Calculated properties

DFT (r2SCAN) predicts that an yttrium-on-aluminum substitution (Y_Al) in zinc-blende AlP has a distance from the Y atom to its nearest neighbour, P (charge 0) of 2.61 Å and a displacement of the Y atom from the lattice site (charge 0) of 0.17 Å.